Computed values

Task: estimate the r2SCAN result for BN in P$\bar{6}$m2, No. 187 ((0001) in-plane biaxial strain of +4.5%) (remark: doubtful).
Answer: harmonic mean of the directional hole effective masses 1.019 mₑ

Task: estimate the PET-OMat-S (machine-learned potential) result for ZrNb$_{3}$Si$_{4}$ in Pmmm, No. 47.
Answer: formation energy per atom -0.37 eV/atom